{"compound": "tetragonal AlScLu2O6", "space_group": "P4/mmm", "method": "DFT (PBE)", "electron band mass [m_e]": 0.45}
{"compound": "trigonal Ga4TeSe2S", "space_group": "P3m1", "method": "DFT-LDA", "electron band mass [m_e]": 0.11}
{"compound": "half-Heusler NiTiSi", "method": "DFT-LDA", "electron band mass [m_e]": 0.84}
{"compound": "monoclinic ZrSiN2O", "space_group": "Cc", "method": "DFT (PBE)", "electron band mass [m_e]": 2.23}